Calculated properties

r2SCAN run on a-Ga-Zn-O (cation ratio Ga:Zn = 5:1), Ga atom (bonded to 5 O; 3.87 Å from the defect) at an O vacancy (charge +2; the missing O was bonded to 3 Ga and 1 Zn; nearest metals Zn at 2.3 Å, Ga at 2.4 Å, Ga at 2.5 Å, Ga at 2.6 Å and Ga at 3.2 Å) (remark: such values missed their lab check; a learned potential made the glass; includes a lasting rearrangement of the glass) finished: quadrupole coupling C_Q of ⁷¹Ga = -27.3 MHz, field-gradient asymmetry η = 0.27
ωB97X-D3(BJ) run on pre-reaction complex of the gas-phase protolysis Ti(CH₃)Cl₃ + CH₃OH → Ti(CH₃O)(CH₃)Cl₂ + HCl, multiplicity = 1 finished: H-Cl distance (bond that the reaction forms) = 2.47 Å, H-Cl Mayer bond order (bond that the reaction forms) = 0.04
a mean-field microkinetic model on r2SCAN+rVV10//rev-vdW-DF2 (worse than guessing on published processes) run on thermal ALD of Ni₂Al₃ on Al-terminated Ni₂Al₃(101̄1) using Ni(CH2CHCH2)Cp, Al(CH₃)₃ and H₂ dosed in that order, doses: 10 Pa for 2 s then 100 Pa for 10 s then 100 Pa for 10 s, with 5 s purges (remark: this model missed its lab check; growth from the precursor alone may be false; the model has no sink for the precursor's carbon, so any that stays limits growth; no growth of Ni2Al3; that may be false, as this functional puts deposition too far uphill) finished: net Al growth per cycle (100 °C) = 0.00 atoms/nm², net Ni growth per cycle (100 °C) = 0.00 atoms/nm²
r2SCAN run on 2H-moly disulfide, carbon incorporated on the sulfur sublattice neighboring phosphorus incorporated on the sulfur sublattice (C_S–P_S), 2H polytype, experimental lattice constants, charge state -1 finished: Bader charge of Mo (mean over 3 atoms 1.9 Å from the defect's centre) = 1.26 e, Bader charge of S (mean over 6 atoms 3.4 Å from the defect's centre) = -0.66 e, Bader charge of S (mean over 5 atoms 3.7 Å from the defect's centre) = -0.66 e
LAK on r2SCAN geometries run on amorphous mixed oxide of indium, gallium and zinc in the atomic proportions 1:2:1, O atom (bonded to 1 In and 2 Ga; 3.62 Å from the defect) at an O vacancy holding one H (charge +1; as H on metal; the missing O was bonded to 1 In and 2 Ga; nearest metals Ga at 1.8 Å, Ga at 2.2 Å, In at 3.3 Å, In at 3.4 Å and Ga at 3.5 Å) (remark: such values missed their lab check; a learned potential made the glass) finished: quadrupole coupling C_Q of ¹⁷O = 4.35 MHz
HSE06 run on m-zirconium(IV) oxide, scandium incorporated on the zirconium sublattice neighboring titanium incorporated on the zirconium sublattice (Sc_Zr–Ti_Zr), charge 0, spin 1/2, about C1 symmetry, nucleus: O with 2 Zr at 2.05 to 2.07 Å and 1 Sc at 2.12 Å, 2.69 Å from the atom with the most spin (remark: a lower, rearranged state exists) finished: principal ¹⁷O hyperfine value (smallest in size) = 0.51 MHz, principal ¹⁷O hyperfine value (middle in size) = 0.84 MHz, principal ¹⁷O hyperfine value (largest in size) = -26.3 MHz, core-polarization part of the isotropic ¹⁷O hyperfine coupling = 7.54 MHz
DD-RSH-CAM run on MgZnSe2 in P-4m2, Re on Zn's site, an ordered alloy finished: distance from the Re atom to its nearest neighbour, Se (charge 0) = 2.57 Å, displacement of the Re atom from the lattice site (charge 0) = 0.09 Å
PBEsol run on zinc- and oxygen-doped cubic rocksalt AlN (4.17% of cation sites and 4.17% of anion sites, respectively), cell and ions relaxed to zero stress, single Al₄₆Zn₂N₄₆O₂ SQS cell (remark: the same calculation in r2SCAN+rVV10 missed its lab check) finished: energy relative to the wurtzite phase = 228.6 meV per formula unit
rev-vdW-DF2 run on clean (110) surface of copper, band of the rock of CH3 bonded to Si (mixed with the antisymmetric Si-C stretch of CH3 bonded to Si; the lower in wavenumber of 2 such; 4 modes per cell) at the reacting site after the step SiMe3(NMe2) → SiMe3* + NMe2*, lateral cell size 1.1 nm² (remark: such values missed their lab check in r2SCAN+rVV10; the product may have lower forms) finished: harmonic wavenumber (intensity-weighted mean) = 690 cm-1
PBE0-D3(BJ) on r2SCAN+rVV10 geometries run on non-crystalline TiSi₂O₆, reaction Si-O + H2O → Si-OH + H-O of one molecule with one Si-O bond, lowest of all such bonds tested (remark: barely checked against measurements; a learned potential made the glass; probably about 0.2 eV too low, to judge by coupled cluster on molecules; the search is unsure in glasses with a metal; the attacked bond doesn't fully break) finished: transition-state energy (relative to the free gas and the empty glass) = -0.02 eV
TASK on r2SCAN geometries run on GaAs (space group F-43m) doped with 3.4×10²⁰ cm⁻³ Hg occupying 1.56% of the Ga sublattice, periodic neutral impurities, r2SCAN lattice of the undoped host, spin-orbit coupling neglected (remark: the same calculation in HSE06 missed its lab check) finished: rise of the absorption edge (undoped host with as many holes in rigid bands) = 0.284 eV, optical effective mass (undoped host with as many holes in rigid bands) = 0.385 m_e, unscreened plasma energy (undoped host with as many holes in rigid bands) = 1.11 eV
PBEsol + non-self-consistent spin-orbit coupling on rescaled r2SCAN geometries run on Al₃Os₂ in I4/mmm, no. 139, freestanding 0.71 nm (001) film, 5 atomic layers thick, Al surface and Os subsurface layers on each side, 1.26 Å apart before relaxation finished: density of states at the Fermi level = 0.271 states/(eV atom)
HSE06-D3(BJ)//r2SCAN+rVV10 run on β-ZrF₄(100) with one ZrF₄ adunit, reaction Zr* + 4 F* + 3 Htfac(g) → ZrF(tfac)3(g) + 3 HF(g) (tfac = trifluoroacetylacetonate) at the added Zr atom (originally bonded to 6 F), lateral cell area of 1.54 nm² (remark: r2SCAN+rVV10 missed its lab check on which materials etch) finished: overall reaction energy per atom removed = 1.38 eV
HSE06 run on hafnium zirconate in P2₁, no. 4, chromium at an interstitial site (Crᵢ), chemically ordered alloy finished: distance from the Cr atom to its nearest neighbour, O (charge -2) = 2.00 Å
PBEsol on r2SCAN geometries run on clean Si₀.₅Ge₀.₅(100)-p(2×2) surface with buckled dimers, one impact of a neutral 15 eV Ar atom, incident along the normal, aimed at a point 0.1 Å from the highest atom, which is Ge, on a line that passes 0.09 Å from Ge at the top and 1.84 Å from Ge 1.7 Å below the top, slab at 0 K (remark: not checked against measurements; the slab is thin for this impact; not converged with the k-mesh; one trajectory, not a mean) finished: lasting energy change (of the relaxed slab and whatever left it, at rest, over the untouched slab and the free projectile) = 2.94 eV
r2SCAN run on gold dialuminide in Fm3̄m, no. 225, molybdenum incorporated on the gold sublattice (Mo_Au) finished: Bader charge of Mo = -3.75 e, magnetic moment of Mo = 0.4 μB, relaxation volume = 5.7 Å³, shortest Mo-Al distance = 2.58 Å
r2SCAN run on Mo(110)–amorphous SiO₂–Mo(110) junction with O added at an areal density of 1.8 nm⁻², O atom (bonded to 2 Si at 1.65 Å with an angle of 123°; 2.9 Å from the defect's centre; 3.3 Å into the amorphous SiO2 from the electrode's outer plane) at C on O's site (1.4 Å outside the electrode's outer plane) in a stack (remark: one small model of the interface; the stack has a lower, rebuilt form) finished: Bader charge of O (ground state) = -1.68 e, gain of electrons on the atom with a core hole (in the bands within about 1 eV of the Fermi level) = -0.01
LAK on r2SCAN geometries run on amorphous mixed oxide of indium, gallium and zinc in the atomic proportions 10:1:1, O atom (bonded to 3 In; 3.70 Å from the defect) at an O vacancy holding one H (charge +1; as H on metal; the missing O was bonded to 4 In; nearest metals In at 2.0 Å, In at 2.5 Å, In at 2.6 Å, In at 3.4 Å and In at 4.2 Å) (remark: such values missed their lab check; a learned potential made the glass) finished: quadrupole coupling C_Q of ¹⁷O = 3.04 MHz
r2SCAN+rVV10 run on oxygen dangling bond (two hafnium neighbors) with added hydrogen close to the interface of amorphous HfO₂ on single-layer WS₂, z = 1.2 Å into amorphous HfO₂, with z = 0 at interface 2 (remark: one site in one model; shallow levels aren't counted; a lower structure may be missing) finished: stable charge across the gap of monolayer WS2 = 0.00 e
LAK on r2SCAN geometries run on amorphous mixed oxide of indium, gallium and zinc in the atomic proportions 1:4:1, O atom (bonded to 2 Ga and 1 Zn at 1.83 to 1.99 Å) (the lower in coupling of 2 such), quenched sample no. 7, free of defects (remark: such values missed their lab check; a learned potential made the glass) finished: quadrupole coupling C_Q of ¹⁷O = 4.88 MHz
rev-vdW-DF2 run on SiH₂Cl₂(ads) → SiH₂Cl(ads) + Cl(ads) on Si-terminated Mo₃Si(110) at an Cl precoverage of 8.9 nm⁻², simulation cell of 1.35 nm² in the surface plane (remark: this method missed its lab check on clean surfaces' barriers; the layer rearranges into a higher form than its reference, and a lower one may exist; DFT didn't follow the whole path; it binds differently on the clean surface) finished: energy of the transition state less that on the clean surface, both relative to the gas = 3.94 eV
r2SCAN run on polar o-HfO₂ with 3.12% of the cations replaced by Be and 1.56% of the O sites left vacant as compensation, film constrained in plane to the (001) net of the polar phase, biaxially strained by +2%, own lowest-energy orientation, alloy modeled by one Hf₃₁BeO₆₃ SQS (remark: not checked against measurements) finished: energy relative to the polar Pca21 film = -6.1 meV per formula unit
rev-vdW-DF2 run on Ru(cyclo[CH2CHCHCHCHCH])(CO)3 adsorbed on Ru(10-15) precovered with 5.9 CO per nm², 1.69 nm² cell (remark: an adsorbate's ring lies on the surface, and has nearly left its metal; an adsorbed state may be short-lived) finished: shortest bond from adsorbate Ru to surface Ru = 2.66 Å, shortest bond from adsorbate C to surface Ru = 2.02 Å, shortest bond from adsorbate O to surface Ru = 2.23 Å, longest C-C bond length within the adsorbate = 1.52 Å, longest Ru-C bond length within the adsorbate = 2.26 Å, longest C-O bond length within the adsorbate = 1.23 Å
PBEsol on HSE06 geometries run on α-quartz silicon(IV) oxide, hafnium incorporated on the silicon sublattice neighboring sulfur incorporated on the oxygen sublattice (Hf_Si–S_O), charge -1, spin 1/2, about C1 symmetry, nucleus: Si with 4 O at 1.60 to 1.62 Å, 4.89 Å from the atom with the most spin (remark: this charge is never the stable one; the isotropic part lacks core polarization) finished: isotropic ²⁹Si hyperfine coupling a = -50.2 MHz, axial ²⁹Si hyperfine coupling b (A∥ = a + 2b) = -1.69 MHz
RPBE + harmonic transition-state theory on rescaled r2SCAN geometries and vibrations run on palladium in Fm3̄m, no. 225, interstitial phosphorus diffusion (remark: not checked against measurements; run without spin, though r2SCAN would give the crystal moments) finished: log10 of the diffusivity in m²/s (100 °C) = -22.7, log10 of the diffusivity in m²/s (400 °C) = -15.1, log10 of the diffusivity in m²/s (800 °C) = -11.6, activation energy of diffusion (Arrhenius slope at 400 °C) = 1.27 eV, log10 of the diffusion prefactor D0 in m²/s (400 °C) = -5.6
HISS run on diamond cubic Si in Fd-3m, Au on Si's site next to interstitial vanadium (V, which isn't a vacancy), net spin 2 μB at charge 0 and 3 μB at charge -1 finished: mass-weighted displacement ΔQ between the charge states (0/-1) = 1.73 amu^½ Å, largest displacement of an atom between the charge states (0/-1) = 0.12 Å
RPBE//r2SCAN+rVV10 run on clean MgO(100) slab, ligand transfer O* + PCl3 → O-PCl2* + Cl*, which hands Cl to a top Mg atom (originally bonded to 5 O), lateral cell area of 1.41 nm² (remark: not checked against measurements; a higher saddle may lie on the way; the saddle covers only a later part of the step; the saddle may be that of another motion) finished: activation barrier (from the adsorbed state) = 0.44 eV, transition-state energy (relative to the separated reactants) = -0.01 eV
r2SCAN run on La atom inserted into amorphous Ti₃₈B₂₅N₃₇, atom relaxed after insertion at the largest voids, unweighted mean over sites (remark: a learned potential made the glass) finished: Bader charge of La (at the easiest hop's saddle) = 1.59 e, Bader volume of La (at the easiest hop's saddle) = 19.6 Å³, magnetic moment of La (at the easiest hop's saddle) = 0 μB, distance from La to its nearest atom (at the easiest hop's saddle) = 2.38 Å
r2SCAN+rVV10 run on O/Ag(111) with 10.4 O atoms nm⁻² adsorbed on the originally clean surface, removal of one surface atom as AgO(g), lateral cell area of 0.86 nm² (remark: not checked against measurements; a rebuilt layer, which a real surface needn't reach; an upper bound) finished: removal energy (at the easiest site found, with any ligands taken from the surface) = 4.44 eV
RPBE//r2SCAN+rVV10 run on Cl-terminated Ge(001)-(2×1), reaction SiH2(g) + Cl* → SiH2Cl* (insertion in a surface bond) at a surface Ge atom, 2.56 nm² slab cell (remark: not checked against measurements; a barrierless path may exist; a lower path may exist; other bonds change too) finished: activation barrier (from the start of the path) = 0.81 eV, reverse barrier = 2.47 eV
r2SCAN+rVV10 run on non-crystalline WO₃, reaction W-O + H2O → W-OH + H-O of one molecule with one W-O bond, one 1.94 Å bond taken as typical, in a 121° W–O–W linkage with 6 O on the attacked W and 2 W on the leaving-group O, reactant state with the molecule nearby (remark: a learned potential made the glass; other bonds change too; its cells are open ones, with large voids) finished: Bader charge of the attacked W = 3.04 e, Bader charge of the leaving O = -1.03 e, Bader charge of the molecule's O = -1.28 e, Bader charge of the transferred H = 0.66 e
r2SCAN run on amorphous mixed oxide of indium, gallium and zinc in the atomic proportions 2:3:1, Zn atom (bonded to 5 O; 3.80 Å from the defect) at an O vacancy holding two H (charge 0; as two H on metals; the missing O was bonded to 1 In and 2 Ga; nearest metals Ga at 2.0 Å, In at 2.1 Å, Ga at 2.5 Å, In at 3.0 Å and Ga at 3.4 Å) (remark: not checked against measurements; a learned potential made the glass; with the core hole its sign may differ) finished: initial-state Zn 1s binding-energy shift (relative to its element's mean in the defect-free film) = -0.69 eV, initial-state Zn 1s binding-energy shift (relative to the same atom without the defect) = -0.08 eV